1. aqueous-phase scission of the Si-O linkage by H3PO4 in the Si(CH3)(OH)2-OH cluster representing a low-κ SiCOH dielectric, plus 3 explicit H2O, etchant conc. 1 M, proceeding associatively: ωB97M-V/SMD//B3LYP-D4 (remark: this method missed its lab check) ΔG of the reactant complex vs. separated reactants (25 °C) 15.0 kJ mol⁻¹, Gibbs free energy of the first transition state (Si-O bond formation and H transfer) relative to the separated reactants at 25 °C 75.0 kJ mol⁻¹, free-energy difference at 25 °C (first intermediate, an adduct, minus separated reactants) 47.5 kJ mol⁻¹, free energy of intermediate 2 (an adduct) with respect to the isolated reactants at 25 °C 58.6 kJ mol⁻¹, ΔG(separated reactants → product complex) at 25 °C 6.7 kJ mol⁻¹
2. the aqueous cleavage of the Si-N bond of Si(OSiH3)3-NHSiH3 (a cluster model of silicon oxynitride) by HF, 3 further explicit waters, etchant at 1 mol/L, associative path: PBE0-D3(BJ)/SMD//B3LYP-D4 (remark: this method missed its lab check) ΔG of the reactant complex vs. separated reactants (25 °C) 27.4 kJ mol⁻¹, Gibbs free energy of the first transition state (Si-F bond formation and H transfer) relative to the separated reactants at 25 °C 61.0 kJ mol⁻¹, free-energy difference at 25 °C (first intermediate, an adduct, minus separated reactants) 54.6 kJ mol⁻¹, G(TS2) − G(separated reactants) for H transfer at 25 °C 51.4 kJ mol⁻¹, free energy of intermediate 2 (an adduct) with respect to the isolated reactants at 25 °C 5.0 kJ mol⁻¹, free energy at 25 °C of the third activated complex (cleavage of the Si-N bond) with the separated reactants taken as zero 26.1 kJ mol⁻¹
3. reaction of H3O⁺(aq) with the Ta2O5 model cluster TaO(OH)2-OTaO(OH)2 that hydrolyzes the Ta–O bond, no further explicit waters, etchant at 1 mol/L, hydrolysis: r2SCAN-D4/SMD//B3LYP-D4 (remark: this method missed its lab check; includes the metal's uptake of water; the metal may hold too few waters; with so few waters the separated reactants lie too high, so the etchant seems too reactive; forms with a further bridge, which can be much lower, were left out) ΔG of the reactant complex vs. separated reactants (25 °C) -68.2 kJ mol⁻¹, activation free energy ΔG‡ for breaking the Ta-O bond at 25 °C (referenced to infinitely separated reactants) -11.3 kJ mol⁻¹, ΔG(separated reactants → product complex) at 25 °C -21.0 kJ mol⁻¹
4. cleavage of the Si–O bond in Si(OH)3-OH by aqueous H2F3⁻, plus 3 explicit H2O, etchant conc. 1 M, proceeding associatively: ωB97M-V/SMD//B3LYP-D4 (remark: this method missed its lab check) ΔG of the reactant complex vs. separated reactants (25 °C) 16.3 kJ mol⁻¹, Gibbs free energy of the first transition state (Si-F bond formation and H transfer) relative to the separated reactants at 25 °C 45.7 kJ mol⁻¹, G(adduct intermediate) − G(separated reactants) at 25 °C 14.0 kJ mol⁻¹, ΔG of TS2 vs. separated reactants (Si–O cleavage, 25 °C) 19.3 kJ mol⁻¹, ΔG(separated reactants → product complex) at 25 °C -11.7 kJ mol⁻¹